Task: estimate the HSE06 result for Ba<sub>4</sub>SbBiO (I4mm).
Answer: formation energy -1.66 eV per atom

Task: estimate the PET-MAD-S 1.6 (machine-learned potential) result for GaAlPdLa (C2/m) (superlattice period 2 + 2).
Answer: formation energy -0.83 eV per atom

Task: estimate the MS-PBEl result for Ru<sub>2</sub>BC (P-6m2) (superlattice period 2 + 2).
Answer: formation energy 0.14 eV per atom

Task: estimate the r2SCAN result for ordered LaZn<sub>0.5</sub>Cd<sub>0.5</sub>Si (Imm2) (superlattice period 1 + 1).
Answer: formation energy -0.64 eV per atom